DFT results

compound  space group  case  functional  remark  result
PtSeTe on PtTeS  -  -  r2SCAN+rVV10 with HSE06 band edges  unreliable, as it has next to no gap; this method failed a lab check: barrier for holes  valence band offset (PtTeS relative to PtSeTe) -1.19 eV
η2-AlCu(2 0 1̄)  -  -  DFT (r2SCAN)  -  surface energy per unit area 1.50 J/m²
CdP₂(100) on Ag₂O₃(010)  -  -  r2SCAN+rVV10  -  separation work 5.10 J/m²; minimum distance across the interface d_min 1.51 Å; dipole potential step across the interface -1.13 eV
Pm-3m Ti3AlN(111) on Pm-3m LaB6(111)  -  -  r2SCAN+rVV10  -  separation work 3.92 J/m²; minimum distance across the interface d_min 2.37 Å; contact potential difference V_CPD 0.748 eV
KTaO₃/Ca₀.₅Pb₀.₅SnO₃ heterostructure on a (001) SrSn₀.₂₅Ti₀.₇₅O₃ substrate  -  -  a dielectric-dependent hybrid+SOC  this method failed a lab check: barrier for electrons  conduction band offset (Ca₀.₅Pb₀.₅SnO₃ relative to KTaO₃) 0.638 eV
Sb(0001) coating on NaTaO₃(001)  -  -  r2SCAN+rVV10  -  interface spacing 2.72 Å
Pm-3m KZnF3(110) on P-4m2 InGaP2(100) [zincblende (110)]  -  -  r2SCAN+rVV10  -  separation work 0.930 J/m²; minimum distance across the interface d_min 1.87 Å; dipole potential step across the interface -0.311 eV
NbSi2 on InAlAs2(001)  -  -  r2SCAN with HSE06 band edges  this method failed a lab check: a barrier's change between two contacts on one III–V crystal; this method failed a lab check: a barrier's change between two nitrides or other such compounds on Si or Ge  φBn 0.535 eV; φBp 0.825 eV
Pb₂ZrTiO₆(110) [perovskite (100)] covered by CsAu(100)  -  -  r2SCAN+rVV10 with HSE06 band edges  -  valence band offset (CsAu relative to Pb₂ZrTiO₆) 1.40 eV
6H SiC(0001)B on t-HfO₂(101)  -  -  r2SCAN+rVV10  -  separation work 2.25 J/m²; minimum distance across the interface d_min 1.47 Å; dipole potential step across the interface 0.927 eV
YH₂(111) on a La₂O₂S(0001) substrate, coincidence cell 3  -  -  r2SCAN+rVV10 with HSE06 band edges  this method failed a lab check: a barrier's change between two metals on one substrate  φBn 0.668 eV; φBp 3.42 eV
t-HfO₂(100) on FeAs₂(010), coincidence cell 2  -  -  r2SCAN+rVV10  -  separation work 0.443 J/m²; minimum distance across the interface d_min 1.83 Å; dipole potential step across the interface -1.84 eV
monolayer SnSe on HfN(100)  -  -  r2SCAN+rVV10  the sheet didn't stay whole  unrelaxed work of adhesion 1.62 J/m²; interface distance d 2.81 Å; work function Φ of the contact 2.28 eV; ΔE_vac on adding the sheet 1.08 eV
ScRh₃(110) on Ga(001)  -  -  r2SCAN+rVV10  -  separation work 4.42 J/m²; minimum distance across the interface d_min 2.41 Å; contact potential difference V_CPD 0.240 eV
MgSr₃O  #221  -  DFT (r2SCAN)  -  mass of Mg taken up in step 1 relative to initial sample mass 24.1 %
VNi₃(001) on ZrN(100)  -  -  r2SCAN+rVV10  -  separation work 3.19 J/m²; minimum distance across the interface d_min 1.90 Å; contact potential difference V_CPD 2.71 eV
Cu₂SnTe₃(010) on TiC(100), coincidence cell 2  -  -  r2SCAN+rVV10  -  separation work 0.799 J/m²; minimum distance across the interface d_min 1.95 Å; contact potential difference V_CPD -0.126 eV
IrO₂(101) on a BaPdS₂(010) substrate  -  -  r2SCAN+rVV10 with HSE06 band edges  this method failed a lab check: a barrier's change between two metals on one substrate  φBn 0.318 eV; φBp 0.884 eV
Au on GaSb(001)  -  -  DFT (r2SCAN)  -  interfacial energy 0.365 J/m²
SiC₂N₄(110) covered by MgF₂(110)  -  -  r2SCAN+rVV10 with HSE06 band edges  -  valence band offset (MgF₂ relative to SiC₂N₄) -1.56 eV; conduction band offset (MgF₂ relative to SiC₂N₄) 2.51 eV
Zr₃GeO₈(101) covered by CdZnTe₂(100) [zincblende (110)]  -  -  r2SCAN+rVV10 with HSE06 band edges  -  valence band offset (CdZnTe₂ relative to Zr₃GeO₈) 3.13 eV; conduction band offset (CdZnTe₂ relative to Zr₃GeO₈) -1.05 eV
Mn4FeCo3  Immm  (011) surface  DFT (r2SCAN)  -  surface energy per unit area 2.37 J/m²
ThSe(100) on PtS₂(0001)  -  -  r2SCAN+rVV10  this method failed a lab check: work of separation  separation work 1.86 J/m²
Ni(001) coating on Ca-terminated CaSnO₃(010)  -  -  r2SCAN+rVV10  this method failed a lab check: a work of adhesion's change between two substrates  ideal work of separation (W_sep) 1.37 J/m²; effective work of adhesion min(W_sep, 2γ_metal) 1.37 J/m²; Young contact angle θY 122 °
ScAlN₂(100) [wurtzite (11-20)] on Na₃As(101̄0)  -  -  r2SCAN+rVV10  -  separation work 0.838 J/m²; minimum distance across the interface d_min 2.26 Å; dipole potential step across the interface 1.54 eV
AlTi₄N₃(0001) on Mg(0001)  -  -  r2SCAN+rVV10  -  separation work 2.68 J/m²; minimum distance across the interface d_min 2.78 Å; contact potential difference V_CPD 1.01 eV
Be(101̄1) on BiInO₃(100), coincidence cell 3  -  -  r2SCAN+rVV10  this method failed a lab check: work of separation  separation work 2.31 J/m²
GaAs₀.₃₁₂₅P₀.₆₈₇₅/In₀.₁₂₅Al₀.₀₆₂₅Ga₀.₈₁₂₅As heterostructure on a (001) GaAs substrate  -  -  HSE06+SOC  -  conduction band offset (In₀.₁₂₅Al₀.₀₆₂₅Ga₀.₈₁₂₅As relative to GaAs₀.₃₁₂₅P₀.₆₈₇₅) -0.260 eV; valence band offset (GaAs₀.₃₁₂₅P₀.₆₈₇₅ relative to In₀.₁₂₅Al₀.₀₆₂₅Ga₀.₈₁₂₅As) -0.209 eV; calculated band gap of GaAs₀.₃₁₂₅P₀.₆₈₇₅ 1.66 eV; calculated band gap of In₀.₁₂₅Al₀.₀₆₂₅Ga₀.₈₁₂₅As 1.19 eV
Al(100) on SrZn₂P₂(101̄1)  -  -  r2SCAN+rVV10  -  minimum distance across the interface d_min 2.48 Å; dipole potential step across the interface 0.816 eV
Na(110) on TaVO₅(100)  -  -  r2SCAN+rVV10  this method failed a lab check: work of separation  separation work 1.30 J/m²
Au(111) on Ba₂ZrS₄(001)  -  -  r2SCAN+rVV10  this method failed a lab check: work of separation  separation work 0.879 J/m²
ZnSe(110) on cubic GaN(110)  -  -  r2SCAN+rVV10  -  separation work 0.762 J/m²; minimum distance across the interface d_min 1.98 Å; dipole potential step across the interface 0.775 eV